First-principles data

Compound & Space group & Case & Theory & Remark & Result \\
\hline
fluorite-type Al$_2$Cu & Fm$\bar{3}$m, #225 & - & DFT (PBEsol) & - & near-Fermi-level density of states (DOS, window half-width ≈ 0.4 eV) 0.277 states/eV per atom \\
TlGaGe$_2$Te$_2$ & R3m, #160 & nanosheet, layer count 1 & DFT (LDA) & doubtful & E$_{vac}$ − E$_F$ 5.03 eV \\
RuNiSi$_4$ & P4/mmm, #123 & - & DFT (PBE) & - & near-Fermi-level density of states (DOS, window half-width ≈ 0.2 eV) 0.349 states/eV per atom \\
ordered InSe$_{0.5}$S$_{0.5}$ & P3m1, #156 & nanosheet, 3 ML & PET-MAD-S 1.6+D3(BJ) (machine-learned potential) & - & cleavage energy 0.29 J/m² \\